{"compound": "WAlO4", "space_group": "Cmmm", "system": "+1.5% biaxial strain in the (001) plane", "method": "HSE06", "calculated band-gap energy [eV]": 0.00}
{"compound": "C4H5NO4Se", "space_group": "P-1", "system": "on the lattice of C4H5NO4S", "method": "r2SCAN+D3(BJ)", "calculated band-gap energy [eV]": 2.87}